Within r2SCAN+rVV10, Cu2GaPd (space group F-43m, #216) is found to have a theoretical band gap of 0.00 eV.
Within RPA, on RPBE's structures, a (0001) slab of B2LuRu3 (space group P6/mmm, #191) (sites: 2) is found to have an adsorption energy of CO in the RPA of -2.16 eV.
In8MnO28Si7 (space group Cm, #8) was studied in B3LYP, where its density equals 4.93 g/cm³ and its energy above competing phases equals 28 meV/atom.
Co7Fe9 (space group Pm-3m, #221) was studied in r2SCAN, where its magnetic moment equals 2.41 μB/atom.